* the reaction CH3N* → CH3* + N* on Ir(111): optB88-vdW//rev-vdW-DF2 (remark: the same calculation in rev-vdW-DF2 missed its lab check) activation barrier relative to the adsorbed reactant 1.79 eV
* amorphous In-Ga-Zn oxide (In:Ga:Zn = 3:2:1), O atom (bonded to 3 In and 1 Zn; 3.87 Å from the defect) at interstitial H (charge +1; as a hydroxyl; nearest metals In at 2.6 Å, Ga at 2.6 Å, In at 2.8 Å, In at 3.1 Å and In at 3.1 Å): DFT-r2SCAN (remark: not checked against measurements; a learned potential made the glass; includes a lasting rearrangement of the glass; without the cell's charged background, about 0.2 eV higher per unit of positive charge; with the core hole its sign may differ) initial-state contribution to the O 1s binding energy shift from the average over O atoms in the defect-free film 0.11 eV, O 1s BE shift (initial state only, same atom, defective minus pristine) -0.08 eV
* Co–Xe pair (neutral atoms, isolated), lowest electronic state found: scalar-relativistic r2SCAN HOMO eigenvalue at an interatomic distance of 2.2 Å -3.80 eV, HOMO eigenvalue at an interatomic distance of 2.4 Å -4.01 eV, HOMO eigenvalue at an interatomic distance of 2.6 Å -3.93 eV, HOMO eigenvalue at an interatomic distance of 2.8 Å -3.86 eV
* gas-phase reaction BH3(PMe3) → BH3 + PMe3: PBE0-D3(BJ) (remark: this method missed its lab check) bond dissociation enthalpy (BDE) at 298 K 186.6 kJ/mol, reaction entropy at 298 K and 1 bar 145 J/(mol K)